DFT results

B in place of one Si atom in the top plane of the Si/Ti-terminated C54-TiSi2(131) surface, axis convention a < b < c, B relaxes away from the substitutional site
functional: BEEF-vdW on rescaled rev-vdW-DF2 geometries
remark: the same calculation in rev-vdW-DF2 missed its lab check on pure metals
energy change on replacing one silicon atom with boron drawn from gaseous BH3 less 3/2 H2, the removed atom going to solid silicon: -0.07 eV
impurity segregation energy, E(this site) − E(same site type 4.6 Å deep): -0.86 eV

S_Ni defect 1.7 Å beneath the Ni/Si-terminated (111) surface of NiSi, unit cell with b < a < c, S leaves the site during geometry optimization
functional: RPBE on rescaled rev-vdW-DF2 geometries
remark: the same calculation in rev-vdW-DF2 missed its lab check on pure metals; a host atom moved far off its site; metastable, as the impurity lies lower away from the site
formation energy of substitutional S from gaseous H2S, yielding H2 gas and ferromagnetic bulk Ni: 1.89 eV
impurity segregation energy, E(this site) − E(same site type 4.0 Å deep): -1.46 eV

Ti in place of one Ru atom 0.8 Å below the stepped Ru(10-15) surface
functional: RPBE on rescaled rev-vdW-DF2 geometries
remark: the same calculation in rev-vdW-DF2 missed its lab check on pure metals
ΔE_sub (Ti from Ti(s), Ru to Ru(s)): -1.51 eV
impurity segregation energy, E(this site) − E(same site type 3.9 Å deep): -0.34 eV

Sn replacing one Si atom in the outermost atomic layer of the Si-terminated (112) surface of tetragonal MoSi2
functional: rev-vdW-DF2
remark: this method missed its lab check on pure metals
energy change on replacing one silicon atom with tin (source: solid α-tin, sink: solid silicon): -0.48 eV
impurity segregation energy, E(this site) − E(same site type 4.4 Å deep): -2.26 eV

one C atom filling a single Ni vacancy 2.1 Å beneath the Al/Ni-terminated (110) facet of NiAl, carbon relaxes away from the ideal site
functional: RPBE on rescaled rev-vdW-DF2 geometries
remark: the same calculation in rev-vdW-DF2 missed its lab check on pure metals; metastable, as the impurity lies over 1 eV lower away from the site
substitutional formation energy (C from CH4(g) − 2 H2(g), Ni to ferromagnetic solid Ni): 4.81 eV
impurity segregation energy, E(this site) − E(same site type 4.2 Å deep): -0.10 eV

one O atom in Pd(100) (substitutional site, top surface layer), oxygen relaxes away from the ideal site
functional: BEEF-vdW on rescaled rev-vdW-DF2 geometries
remark: the same calculation in rev-vdW-DF2 missed its lab check on pure metals
incorporation energy of O in place of Pd (vs. gaseous H2O less H2 for O, crystalline Pd for the removed atom): 1.67 eV
impurity segregation energy, E(this site) − E(same site type 3.9 Å deep): -1.62 eV

Sn in place of one Mo atom 0.7 Å below the Mo(111) surface
functional: rev-vdW-DF2
remark: this method missed its lab check on pure metals
energy change on replacing one molybdenum atom with tin (source: solid α-tin, sink: solid molybdenum): -0.58 eV
impurity segregation energy, E(this site) − E(same site type 5.2 Å deep): -1.67 eV

one Cu atom in Ir(111) (substitutional site, top surface layer)
functional: RPBE on rescaled rev-vdW-DF2 geometries
remark: the same calculation in rev-vdW-DF2 missed its lab check on pure metals
ΔE_sub (Cu from Cu(s), Ir to Ir(s)): 0.06 eV
impurity segregation energy, E(this site) − E(same site type 4.4 Å deep): -0.54 eV

one Zn atom in Cu(110) (substitutional site, top surface layer)
functional: r²SCAN+rVV10 on rescaled rev-vdW-DF2 geometries
remark: the same calculation in rev-vdW-DF2 missed its lab check on pure metals
ΔE_sub (Zn from Zn(s), Cu to Cu(s)): -0.59 eV
impurity segregation energy, E(this site) − E(same site type 3.7 Å deep): -0.34 eV

Mg_Co defect 0.9 Å beneath the Co/Si-terminated (100) surface of CoSi, magnesium relaxes away from the ideal site
functional: rev-vdW-DF2
remark: this method missed its lab check on pure metals; the clean slab may be magnetic
E_sub (Mg from Mg(s), Co to FM Co(s)): 0.54 eV

substitutional Al at a top-layer Si site of the Si-terminated CoSi2(111) surface
functional: RPBE on rescaled rev-vdW-DF2 geometries
remark: the same calculation in rev-vdW-DF2 missed its lab check on pure metals; the thin clean slab is slightly more stable with its upper planes slid
ΔE_sub (Al from Al(s), Si to Si(s)): 0.30 eV
impurity segregation energy, E(this site) − E(same site type 6.1 Å deep): 0.19 eV

O_Al defect 4.9 Å beneath the Al/Sc-terminated (111) surface of Al3Sc, oxygen relaxes away from the ideal site
functional: r²SCAN+rVV10 on rescaled rev-vdW-DF2 geometries
remark: the same calculation in rev-vdW-DF2 missed its lab check on pure metals
incorporation energy of O in place of Al (vs. gaseous H2O less H2 for O, crystalline Al for the removed atom): 0.42 eV